First-principles data

KSnVSe4 (potassium tin vanadium selenide) (Pm) by r²SCAN+rVV10 => mean electron mass 1.10 m_e
C12H16CdK2N12O16 (C2/m) by r²SCAN+rVV10 => mean electron mass 3.40 m_e
C12H22N6O10 (P-1) by r²SCAN+rVV10 => mean electron mass 22.00 m_e
Fr4ZnP2 (francium zinc phosphide) (R-3m) by r²SCAN+rVV10 => mean electron mass 0.24 m_e
C22H18F4I2N2S2 (P-1) by r²SCAN+rVV10 => mean electron mass 3.60 m_e
Cs4PbO4 (cesium lead oxide) (P21/c) by r²SCAN+rVV10 => mean electron mass 0.55 m_e
Tl2Mg(SeO4)2·6H2O (P21/c) by r2SCAN meta-GGA => mean electron mass 1.20 m_e
NH7ZnP2O8 (P21/c) by r²SCAN+rVV10 => mean electron mass 0.54 m_e
K6V3Cl14 (P3) by r²SCAN+U+rVV10 => mean electron mass 3.20 m_e
Na3TbBi2Se6 (sodium terbium bismuth selenide) (C2/m) by r²SCAN+rVV10 => mean electron mass 0.50 m_e
NpOCl3 (P42/mnm) by r²SCAN+rVV10 => mean electron mass 7.60 m_e
beta′-Mg9Si5 by HSE06 hybrid DFT => mean electron mass 0.22 m_e
KTl2BS3 (P21/m) by r²SCAN+rVV10 => mean electron mass 0.53 m_e
Sr2NdCu2NbO8 (I4/mcm) by r2SCAN meta-GGA => mean electron mass 1.00 m_e
LiNaCO3 (P1) by r2SCAN meta-GGA => mean electron mass 0.78 m_e
MgLi2GeCl6 (R3) by r2SCAN meta-GGA => mean electron mass 1.70 m_e